Simulation summary

formula  space group  system  theory  remark  substitution energy E$_{sub}$ [eV]
orthorhombic CuCoGaO$_4$  Imma  Rh$_{\mathrm{Co}}$, 1 in 4  DFT-PBEsol  not the ground state  2.05
monoclinic Zr$_3$FeSi$_3$  C2/m  Ge$_{\mathrm{Si}}$ (next to 3 Fe), 1 in 18  DFT-PBEsol  -  0.60
tetragonal V$_2$W  I4/mmm  Cr$_{\mathrm{V}}$, 1 in 18  GAM  doubtful: it includes the strain energy of another functional's geometry  0.16
6H-ZnS  -  Sc$_{\mathrm{Zn}}$ (site 2 of 3), 1 in 18  DFT-PBEsol  -  -0.50
cesium silver indium chloride  I4/mmm  selenium dopant on a chlorine site, 1 in every 18 substituted  DFT-PBEsol  -  2.68
hexagonal YbOs$_2$  P6$_3$/mmc  Y$_{\mathrm{Yb}}$, 1 in 12  optB86b-vdW  doubtful: it includes the strain energy of another functional's geometry  -0.71
cubic PtSi$_2$  Fm$\bar{3}$m  Zn$_{\mathrm{Pt}}$, 1 in 16  OFR2  doubtful: it includes the strain energy of another functional's geometry  3.41
H2CdO2  Cm  Ga substituting for Cd, 1 in 6  DFT-r2SCAN  -  -0.08
monoclinic Zr$_3$Ir  C2  Co$_{\mathrm{Ir}}$, 1 in 8  DFT-r2SCAN  -  1.96
famatinite Cu$_3$SbS$_4$  -  Se$_{\mathrm{Sb}}$, 1 in 4  DFT-PBEsol  -  1.33
tetragonal NpS$_2$  P4/nmm  P$_{\mathrm{S}}$ (8-fold site), 1 in 16  SevenNet-l3i5 (machine-learned potential)  -  -0.34
tetragonal Mg$_2$YPt$_9$  P4/mmm  Cu$_{\mathrm{Mg}}$, 1 in 4  MACE-MPA-0 (machine-learned potential)  -  2.15
Ca2VO3  Immm  N substituting for O (site 1 of 2), 1 in 24  DFT-PBEsol  -  3.03
hexagonal GeSb$_4$Te$_7$  -  Se$_{\mathrm{Sb}}$ (site 1 of 2), 1 in 16  DFT-HSE06  doubtful: it includes the strain energy of another functional's geometry  1.34
orthorhombic YPt$_2$Ge$_2$  Cmme  Pb$_{\mathrm{Ge}}$ (4-fold site), 1 in 12  BEEF-vdW  doubtful: it includes the strain energy of another functional's geometry  1.22
211 MAX phase Nb$_2$AlC  -  S$_{\mathrm{C}}$, 1 in 8  SOGGA11  doubtful: it includes the strain energy of another functional's geometry  1.51